DFT results

When C3H3N7S3 in P-1 is calculated with LDA (remark: doubtful), the electron effective mass is 1.34 mₑ.
When magnesium hafnium oxide (MgHfO3) in P4mm, #99 is calculated with MS2, the electron effective mass is 0.40 mₑ.
We ran LAK on SnLi2GeS4 in Cm, #8 and found that its electron effective mass is 0.59 mₑ.
We ran TASK on lithium molybdenum selenide (Li2MoSe4) in Fd-3m, #227 and found that its electron effective mass is 0.54 mₑ.
We ran OFR2 on magnesium cadmium zinc sulfide (MgCd3Zn6S10) in Pm, #6 and found that its electron effective mass is 0.17 mₑ.
When Mg2BaSi2O7 in C2/c, #15 (-2% uniaxial strain along [100]) is calculated with r²SCAN+D3(BJ)-ATM+SOC, the electron effective mass is 0.43 mₑ.
When Zn4MgSSe4 in R3m, #160 (-1.5% biaxial strain in the (10-10) plane) is calculated with r²SCAN, the electron effective mass is 0.16 mₑ.
When ZrICl in P1, #1 (P1 order) is calculated with rVV10 (remark: doubtful), the electron effective mass is 0.63 mₑ.
We ran vdW-DF-cx on As2O3 in P-421c, #114 and found that its electron effective mass is 0.73 mₑ.
When ordered Sn0.125Si0.875C in R3m, #160 (+1% biaxial strain in the (0001) plane) is calculated with GFN1-xTB (tight binding), the electron effective mass is 0.76 mₑ.
We ran vdW-DF-cx on CdPb2O2I2 in C2/m, #12 (remark: doubtful) and found that its electron effective mass is 0.39 mₑ.
We ran LDA on sodium tin bromide (Na2SnBr4) in Cmmm, #65 and found that its electron effective mass is 0.47 mₑ.
We ran r²SCAN on PNO in Cc, #9 and found that its electron effective mass is 1.02 mₑ.
We ran rSCAN on MgZnO2 in P3m1 (-3% uniaxial strain along [11-20]) and found that its electron effective mass is 0.28 mₑ.
When GeH3Cl in Cmc21, #36 (at 2 GPa) is calculated with rVV10, the electron effective mass is 0.46 mₑ.
In the lab, unstrained BP (zincblende, F-43m) shows an electron mass of 0.67 m_e (300 K). We ran GFN1-xTB (tight binding) on wurtzite BP (+4.5% shear strain between [1-100] and [11-20]) (remark: doubtful) and found that its electron effective mass is 0.58 mₑ.
We ran PBEsol on lithium aluminum selenide (LiAlSe2) in R3m, #160 and found that its electron effective mass is 0.18 mₑ.
When BiSF in P63mc, #186 (on the lattice of BiSeF) is calculated with r²SCAN+D3(BJ), the electron effective mass is 0.49 mₑ.
When α-CF4 in C2/c (at 1 GPa) is calculated with r²SCAN+D4, the electron effective mass is 0.66 mₑ.
When Cd3STe2 in Imm2, #44 (on the lattice of Hg3STe2) is calculated with LDA, the electron effective mass is 0.05 mₑ.
We ran PBEsol on ZrHfSi4C6 in Cm, #8 (+2% biaxial strain in the (001) plane) and found that its electron effective mass is 0.33 mₑ.
We ran PBEsol on corundum-type Ta2Mg4O9 (-1.5% biaxial strain in the (0001) plane) and found that its electron effective mass is 1.40 mₑ.
We ran HSE06 on SnMgPAs in I212121, #24 and found that its electron effective mass is 0.12 mₑ.
When CBr2O4 in Pna21 is calculated with HSE06 (remark: doubtful), the electron effective mass is 2.54 mₑ.
We ran HSE06 on brannerite-type V2ZnO6 (-1% uniaxial strain along [001]) and found that its electron effective mass is 1.53 mₑ.
When hafnium titanium platinum antimonide (HfTi2Pt4Sb4) in Ama2, #40 is calculated with OFR2, the electron effective mass is 0.62 mₑ.
We ran PBEsol on barium cadmium oxide (Ba2CdO3) in Pnma, #62 and found that its electron effective mass is 0.36 mₑ.
We ran TASK on NaCaSbCl6 in P312 and found that its electron effective mass is 2.25 mₑ.
We ran PBEsol on lithium gallium nitride (Li3GaN2) in Ia-3, #206 (-1% biaxial strain in the (110) plane) and found that its electron effective mass is 0.35 mₑ.
We ran HSE06 on LiGeP in R3m, #160 and found that its electron effective mass is 0.30 mₑ.
We ran PBEsol+SOC on C6H23N3NiO7Te in P-1, #2 and found that its electron effective mass is 3.05 mₑ.
We ran MGGAC on C3H9ClSi in P21/m, #11 and found that its electron effective mass is 0.55 mₑ.